{"formula": "PtSrGe", "sg": "No. 198", "xc": "r²SCAN", "N(E_F) including spin-orbit coupling [per eV per atom]": 0.18}